Computed values

cubic perovskite KMnF3 (space group Pm-3m) by r2SCAN+U (remark: has imaginary modes) => min. phonon freq. (imag. as negative) -56 1/cm, maximum phonon frequency 516 1/cm, highest LO phonon frequency at Γ 500 1/cm
SbN2F5 (space group Immm), conduction electrons by HSE06 + spin-orbit coupling => max. power factor/τ (T = 300 K) 5.2 ×10¹⁰ W/(m K² s), max. power factor/τ (T = 600 K) 14 ×10¹⁰ W/(m K² s), max. power factor/τ (T = 900 K) 24 ×10¹⁰ W/(m K² s)